1. Au$_{4}$Cu (C2/m, #12), neutral Cu vacancy, Au-rich environment, 30 atoms per supercell: PET-MAD-S 1.6 (machine-learned potential) (remark: doubtful: it relaxed to a cell whose proportions differ from the given one's by over 8%) defect formation energy 0.53 eV
2. KAlS2 (C2), neutral K interstitial, 32-atom cell, from the pure elements: PET-OMat-S (machine-learned potential) defect formation energy -0.86 eV
3. CsRbK$_{2}$OI$_{2}$ (I4mm, #107), neutral Rb vacancy, relative to the pure elements, supercell of 35 atoms: HSE06 (remark: doubtful: it includes the strain energy of another functional's geometry) defect formation energy 2.02 eV
4. Si$_{6}$GeSn$_{5}$ (Cm, #8), neutral Ge antisite on the Sn site (site 3 of 5), relative to the pure elements, supercell of 36 atoms: HSE06 (remark: doubtful: it includes the strain energy of another functional's geometry) defect formation energy -0.20 eV